With G0W0 from r2SCAN, we obtain for Ba2CaP2 [P21/c] a calculated excess of the least direct gap over the band gap by G0W0, before the exciton of 0.00 eV.
Calculations on a-Be0.8Zr0.2O1.2/GaN with r2SCAN with hybrid band edges (remark: a learned potential made the glass; this method failed a lab check: barrier for electrons) yield an electron barrier of 2.44 eV.
Calculations on Al (110) [Fm-3m]/Pr2O2Te (103) [I4/mmm] with r2SCAN+rVV10 yield a shortest distance across of 1.83 Å and an interface dipole of 1.26 eV.
With r2SCAN+rVV10, we obtain for Im-3m Na(100) on Cmc21 Mg2PN3(100) a shortest distance across of 2.34 Å and an interface dipole of 0.524 eV.